Calculations on the (1 0 0) Si surface [No. 12] (film thickness: 12.0 Å, termination: H) with PBEsol yield a γ (relative to bulk and molecular H2) of 0.094 J/m².

With optB88-vdW, we obtain for the (1 0 0) Ge2 Sn1 surface [No. 74] (film thickness: 8.4 Å, termination: H) (remark: doubtful: it includes the strain energy of another functional's geometry) a γ (relative to bulk and molecular H2) of 0.443 J/m².